DFT results

DFT-r2SCAN predicts that Fe$_2$CuCo$_2$Pt$_4$ in #12 has a density of states within about 0.4 eV of the Fermi level of 0.666 states/eV per atom, a spin polarisation near the Fermi level of -50.77 %, a largest spin moment on one atom of 3.136 μB and an energy of mixing from Fe3Co2Pt4 and Cu3Co2Pt4 in the C2/m structure of 26.93 meV/atom.
DFT (LDA) predicts that a neutral N interstitial defect in ZrPtNi$_4$ in #216 (24 atoms per supercell) has a density of states within about 0.4 eV of the Fermi level of 1.007 states/eV per atom.
DFT-PBEsol gives a neutral Zr-on-W antisite in HfZrW2C4 in C2/m (32-atom cell) (remark: doubtful: it relaxed to a cell whose proportions differ from the given one's by over 8%) a density of states within about 0.4 eV of the Fermi level of 0.299 states/eV per atom.
DFT (LDA) predicts that a neutral Sn vacancy in CaSn2Sb in P4/mmm (32-atom cell) has a density of states within about 0.4 eV of the Fermi level of 0.495 states/eV per atom.
DFT-r2SCAN predicts that RuPd$_3$Si$_4$ in #6 has a density of states within about 0.4 eV of the Fermi level of 0.267 states/eV per atom.
DFT-HSE06 gives neutral Al on the Cu site (next to 6 Al, 4 Cu and 2 Ni) in NiCu$_5$Al$_4$ in #8 (30 atoms per supercell) a density of states within about 0.4 eV of the Fermi level of 0.229 states/eV per atom.
r2SCAN-L predicts that Ti$_2$GaC MAX phase has a density of states within about 0.4 eV of the Fermi level of 0.388 states/eV per atom.
TM predicts that In-site Tl in ordered IrIn$_{0.2}$Al$_{0.8}$ in #123 (1/4 substitution) has a density of states within about 0.4 eV of the Fermi level of 0.224 states/eV per atom.